gas-phase reaction e + SiBrI → SiI + Br⁺ + 2e | CCSD(T)//ωB97X-D3(BJ) (remark: not checked against measurements) | thermochemical threshold energy at 0 K: 15.21 eV